bare Si(100), with buckled dimers (p(2×2)), etch step F2(g) → 2 F (each on 1 Si) (F2 breaking its F-F bond), 1.18 nm² cell
functional: r2SCAN+rVV10
zero-point correction to the reaction energy (from the separated reactants to the product): 0.08 eV